{"compound": "HfZr2Ni4Ge2Si2", "space_group": "Immm", "method": "r²SCAN", "heat of formation [eV atom⁻¹]": -0.83}